{"formula": "aqueous [Ru(CN)(H2O)5]²⁺", "case": "octahedral, doublet, ligand bound by 1 C; ligand, in any protonation state: cyanide", "xc": "ωB97M-V/SMD//B3LYP-D4 with no outer waters", "Wiberg bond order from Ru to the ligand's C": 0.76, "lowest Wiberg bond order from Ru to water": 0.19, "highest Wiberg bond order from Ru to water": 0.41}